Ge4Se5O3 (P1, triclinic) by HSE06 -> mean Se–neighbor distance (2 nearest neighbors) 2.359 Å